Task: estimate the HSE06 hybrid DFT result for AgInS₂O₈ in C2/m.
Answer: mean distance d_avg of the 4 nearest atoms from the S site 1.473 Å

Task: estimate the MACE-MPA-0+D3(BJ) (machine-learned potential) result for CaSbNO2 in Ima2 (remark: without LO-TO splitting).
Answer: highest phonon wavenumber at q = 0 (without LO–TO splitting) 840 cm-1

Q: What does DFT (PBEsol) give for Zr₂V₃Cr in R3̄m?
A: The cell volume per atom is 16 Å^3/atom.

Q: What does DFT (PBEsol) give for Sr₂TaNbF₁₄ in Pm ((001) in-plane biaxial strain of +1.5%)?
A: The lowest ω_opt(Γ) (< 0 if imaginary) is 55.59 cm-1, the mean electronic dielectric constant ε_∞ is 2.534 and the static refractive index n(0) averaged over directions is 1.592.